Calculated properties

Crystal & Space group & Method & Calculated energy band gap [eV] \\
\hline
MnCsF$_6$ & R-3m, no. 166 & r2SCAN meta-GGA & 0.00 \\